orthorhombic Sr2Rh4Sn3Sb (space group C222), Pb atom occupying a Sn lattice site (Pb_Sn) (5-fold site), 1 of 9 replaced by PET-OMat-S (machine-learned potential) -> substitution energy E_sub 0.89 eV
cubic Ti3Ge (space group Pm-3n), Ga atom occupying a Ge lattice site (Ga_Ge), 1 of 8 replaced by hybrid DFT (HSE06) -> D(E) averaged from about 0.4 eV below to about 0.4 eV above E_F 1.017 states/eV per atom